Computed values

A Si atom (bonded to F and 3 C) of intact adsorbed SiMe3F on amorphous Al2O3 with 7.2 OH per nm² (coverage 0.90 per nm²) was studied in HSE06 ΔSCF on r2SCAN+rVV10 geometries (remark: not checked against measurements; one small patch, and a learned potential made the glass; the surface is metastable, as it has a lower form), where its core-level Si 2p3/2 binding-energy shift (relative to Si bonded to F and 3 C in gaseous SiMe3F) equals 0.29 eV.
A Si atom (bonded to 4 C) of intact adsorbed SiMe4 on Ru(0001)-(2×2) with 0.25 ML of O in hcp sites (adsorption density 0.99 nm⁻²) was studied in RPBE ΔSCF on r2SCAN+rVV10 geometries (remark: not checked against measurements; the hole is probably overscreened in this small cell), where its core-level Si 2p3/2 binding-energy shift (relative to Si bonded to 4 C in gaseous SiMe4, after adding the adsorbate-free surface's work function) equals -0.57 eV.